DFT results

Au2Na [Fd-3m] by GGA-PBE → average DOS within approximately ±0.4 eV of the Fermi level 0.258 states/eV per atom
cubic gallium(III) nitride, (110) slab, 6.4 Å thick film by PBEsol+D3 → ionization potential 5.88 eV [experiment: GaN (P63mc): ionisation energy = 7.5 eV (p-type; sum of electron affinity and band gap)]
ordered Si0.5Sn0.25Ge0.25 [P-4m2], Al_Si defect, x_Al = 12.5% by r²SCAN → calculated highest occupied to lowest unoccupied eigenvalue gap 0.000 eV
Ga3InSe3Te [P3m1], Bi_Se defect (site 2 of 3), x_Bi = 8.33% by DFT-LDA (remark: doubtful) → total magnetic moment per cell 0.347 Bohr magnetons, largest atomic spin magnetic moment 0.055 Bohr magnetons
Sn3Ge3Si4 [Cm], neutral Sn vacancy (next to 4 Si), 30-atom cell, from the pure elements by GGA-PBE (remark: doubtful: it includes the strain energy of another functional's geometry) → formation enthalpy 0.25 eV
gallium(II) sulfide, Zn_Ga defect in a sheet, 1 out of 18 by PBE0@PBE (remark: doubtful) → ionization potential 6.88 eV
ordered InP0.6As0.4 [I-4m2], (100) slab, 8.4 Å thick film by r²SCAN → ionization potential 5.30 eV
GeN2OSi [Cc] by PBE+D3(BJ) (remark: doubtful: it includes the strain energy of another functional's geometry) → alloy formation enthalpy from the Cmc21 parent compounds Ge2N2O and Si2N2O 2.758 meV/atom